[N12] SrMg2H6 [P4/mmm]: formation energy = -0.15 eV per atom
[GGA-PBEsol] GeMgO6Y2 [#148]: formation energy = -2.96 eV per atom
[GGA-PBEsol] HfPtNiZn [F-43m]: formation energy = -0.65 eV per atom
[GGA-PBEsol] Na2MgSiTe4 [I-42m]: formation energy = -0.60 eV per atom
[PET-OMAD-S (machine-learned potential)] ordered HgSe0.5Te0.5 [#31]: formation energy = -0.16 eV per atom
[LDA] CaAgAs [P63mc]: formation energy = -0.81 eV per atom
[LDA] PdGe [P213]: formation energy = -0.39 eV per atom
[HSE06] Ti4Ga3Si5 [Cm]: formation energy = -0.51 eV per atom
[RPA@r2SCAN] N3TaTiV [#174]: formation energy = -1.17 eV per atom
[LDA] PdO2 (palladium(IV) oxide) [#186] (remark: doubtful: it includes the strain energy of another functional's geometry): formation energy = -0.72 eV per atom
[PET-OMAD-S (machine-learned potential)] AlAuCaSr [#38]: formation energy = -0.46 eV per atom
[PET-OMat-S (machine-learned potential)] BiTiZn [#139]: formation energy = -0.15 eV per atom
[GGA-PBEsol] RaSSrTe [#160]: formation energy = -1.85 eV per atom
[LDA] CuAlO2 [Pna21] (remark: doubtful: it includes the strain energy of another functional's geometry): formation energy = -2.10 eV per atom
[HSE06] AlC2Mo2Nb [#194] (remark: doubtful: it includes the strain energy of another functional's geometry): formation energy = -0.36 eV per atom
[PET-OMAD-S+D3(BJ) (machine-learned potential)] ordered CaGe0.5Si0.5N2 [#82]: formation energy = -1.21 eV per atom
[GGA-PBEsol] CuF6PdRb2 [#225]: formation energy = -1.96 eV per atom
[r²SCAN] CdGePBi [I212121]: formation energy = 0.05 eV per atom
[vdW-DF2] Li5O5Ta [#12]: formation energy = -2.71 eV per atom
[MACE-MPA-0 (machine-learned potential)] HgTe3Zn2 [#24]: formation energy = -0.25 eV per atom
[rMS-RPBEl] Mo5TaW2 [#139]: formation energy = -0.07 eV per atom
[r2SCAN+D3(BJ)-ATM] B2LuO6Sc [#148] (remark: doubtful: it includes the strain energy of another functional's geometry): formation energy = -3.33 eV per atom
[r2SCAN+SOC] Al2LiSc3 [#123]: formation energy = -0.30 eV per atom
[HSE06] CaInLa2N [#123]: formation energy = -0.92 eV per atom
[r²SCAN] B2PSeTi4 [#187]: formation energy = -0.98 eV per atom
[WC] ordered Mg0.25Cd0.5Hg0.25S [#38] (remark: doubtful: it includes the strain energy of another functional's geometry): formation energy = -0.72 eV per atom
[r2SCAN+SOC] GePtRu3Si3 [#99] (remark: doubtful: it includes the strain energy of another functional's geometry): formation energy = -0.37 eV per atom
[GGA-PBEsol] Ba6O8Zr [#225]: formation energy = -2.87 eV per atom
[MACE-MPA-0 (machine-learned potential)] ordered Si0.1Ge0.9 [#160]: formation energy = 0.01 eV per atom
[optB88-vdW] AsBaPt2 [#122]: formation energy = -0.78 eV per atom
[OFR2] Al2CoCu [#123]: formation energy = -0.39 eV per atom
[r²SCAN] HfO2 (hafnium dioxide) [#31]: formation energy = -3.76 eV per atom; vs measured: HfO2 (phase not stated): formation enthalpy = -1147.7 kJ/mol